Computed values

| Crystal | Case | Functional | Remark | Result |
|---|---|---|---|---|
| amorphous Ga-Zn oxide (Ga:Zn = 2:1) | Ga atom (bonded to 4 O at 1.80 to 1.93 Å) (the lower in coupling of 2 such), defect-free, quenched sample 5 | LAK on r2SCAN geometries | such values missed their lab check; a learned potential made the glass | gallium-71 quadrupolar coupling C_Q -19.1 MHz |
| O vacancy near the polar 4H-SiC/SiO₂ interfaces (model 3) | 0.7 Å into the amorphous SiO2 from interface 1, the Si face, (0001), of 4H-SiC against SiO2, total charge 0, reaction: among the atoms of Si-Si + H2, a step that breaks H-H and forms Si-H and Si-H | hybrid DFT (HSE06) | one path at one site in one model; a more direct path may be much lower; not checked against measurements | activation barrier in the forward direction 1.25 eV; reverse barrier 3.28 eV |